HISS + transition-state theory with a kT/h prefactor predicts that Si dangling bond with two Si and one O back bonds near the interface of Si(001) with a HfO2/SiO2 stack (0.6 Å into the Si from interface 1, the upper (001) face of Si against SiO2, total charge +1, reaction: Si-H → bare Si + H in a nearby bond) (remark: one path at one site in one model; the products have a lower arrangement; the same calculation in HSE06 missed its lab check) has a log10 kr (s⁻¹, ZPE-corrected, T = 125 °C) of 5.2 and a log10 kr (s⁻¹, ZPE-corrected, T = 400 °C) of 8.6. r2SCAN + transition-state theory with a kT/h prefactor predicts that the •Si≡C3 defect near the SiO2/4H-SiC(1-100) interface (0.2 Å into the 4H-SiC from interface 1, total charge 0, reaction: Si• + HF → Si-F + H) (remark: one path at one site in one model; the released atom ends up bonded, not free; a higher saddle may be missing; the products have a lower arrangement; not checked against measurements) has a log10 kr (s⁻¹, ZPE-corrected, T = 125 °C) of 2.3 and a log10 kr (s⁻¹, ZPE-corrected, T = 400 °C) of 6.9.